First-principles data

the (100) B3 beryllium telluride surface (terminated by a half layer of Be, with Te beneath, from the bulk band edges) was studied in hybrid DFT (HSE06), where its electron affinity equals 2.7 eV.
the (111) CsCl-type strontium monosulfide surface (terminated by a half layer of Sr, with S beneath, from the bulk band edges) was studied in hybrid DFT (HSE06), where its electron affinity equals 1.3 eV.
Within hybrid DFT (HSE06), the (001) thenardite-type cadmium orthosilicate surface (terminated by 2 O, with Cd2Si beneath, from the bulk band edges) is found to have an electron affinity of 4.6 eV.
Within DFT (r2SCAN), the (010) surface of BaTiOF4 (space group Pbcm) (ending in 3 F over Ba, from the bulk band edges) is found to have an electron affinity of 2.9 eV.
Within hybrid DFT (HSE06), the (110) surface of Hg2SnSiP4 (space group I-4) (ending in HgSiP2 over P, from the bulk band edges) is found to have an electron affinity of 4.4 eV.
Within hybrid DFT (HSE06), the (71-1) Ga4TiO8 surface (space group #12) (Ga4TiO8-terminated, with Ga4TiO8 beneath, from the bulk band edges) is found to have an electron affinity of 4.5 eV.
Within DFT (r2SCAN), the (001) tricalcium tellurate surface (space group #14) (O-terminated, with Ca beneath, from the bulk band edges) is found to have an electron affinity of 1.0 eV.
Within hybrid DFT (HSE06), the (100) surface of guanajuatite (dibismuth triselenide) (Se-terminated, with Bi beneath, from the bulk band edges) is found to have an electron affinity of 4.1 eV.
the (001) KSi2P3 surface (space group #15) (P-terminated, with K beneath, from the bulk band edges) was studied in hybrid DFT (HSE06), where its electron affinity equals 3.1 eV.
Within hybrid DFT (HSE06), the (20-1) La3ONSe2 surface (space group #12) (O-terminated, with La beneath, from the bulk band edges) is found to have an electron affinity of 2.2 eV.
Within hybrid DFT (HSE06), the (01-12) Sr3NiPtO6 surface (space group #167) (O-terminated, with Sr beneath, from the bulk band edges) is found to have an electron affinity of 1.6 eV.
Within hybrid DFT (HSE06), the (30-1) ordered MgSiAs0.5P1.5 surface (space group #5) (P-terminated, with Mg2Si2AsP beneath, from the bulk band edges) is found to have an electron affinity of 4.0 eV.
Within hybrid DFT (HSE06), the (211) Mg4P6ON12 surface (space group #217) (terminated by a half layer of N, with 2 P beneath, from the bulk band edges) is found to have an electron affinity of 2.4 eV.
the (011) Cs2KTiF6 surface (space group #71) (terminated by a half layer of K, with Cs beneath, from the bulk band edges) was studied in r2SCAN+U (remark: The ionisation energy lies outside the usual range, so it may be wrong), where its electron affinity equals -0.3 eV.
The (010) surface of TaWO4 (space group Cmmm) (ending in O over TaWO2, from the bulk band edges) was studied in r2SCAN+U, where its electron affinity equals 4.2 eV.
the (120) Gd2WO6 surface (space group #19) (terminated by 2 O, with O beneath, from the bulk band edges) was studied in DFT (r2SCAN), where its electron affinity equals 3.2 eV.
The (101) surface of Ba2Si (space group Pnma) (ending in BaSi over Ba, from the bulk band edges) was studied in hybrid DFT (HSE06), where its electron affinity equals 2.0 eV.
the (110) dittmarite-type KNiPO4·H2O surface (terminated by H (out of KH), with O, H, O, K (out of KH) and Ni beneath, from the bulk band edges) was studied in hybrid DFT (HSE06), where its electron affinity equals 1.2 eV.
Within hybrid DFT (HSE06), the (011) divanadium trioxide surface (space group #45) (VO2-terminated, with V2O2 beneath, from the bulk band edges) is found to have an electron affinity of 2.8 eV.
the (0001) AgZnScF6 surface (space group #163) (terminated by a half layer of Ag, with 3 F beneath, from the bulk band edges) was studied in DFT (r2SCAN), where its electron affinity equals 3.3 eV.
Within DFT (r2SCAN), the (001) alpha-lanthanum scandium borate surface (terminated by 2 O, with Sc beneath, from the bulk band edges) is found to have an electron affinity of 2.1 eV.
The (011) surface of RuSbAs (space group Pmn21) (ending in half a plane of Sb over As, from the bulk band edges) was studied in hybrid DFT (HSE06), where its electron affinity equals 4.8 eV.
Within r2SCAN+rVV10, the (110) C20H26CoF8N4O10 surface (space group #2) (terminated by H (out of C2OH), with C (out of C2OH), 2 H (out of FH2), HN (out of H2N), CH (out of COH), C, OH (out of OFH), CN, a half layer of H and CF beneath, from the bulk band edges) is found to have an electron affinity of 2.1 eV.
Within hybrid DFT (HSE06), the (110) surface of CaMg(AsO4)F (space group C2/c) (ending in O over CaAsO, from the bulk band edges) is found to have an electron affinity of 2.3 eV.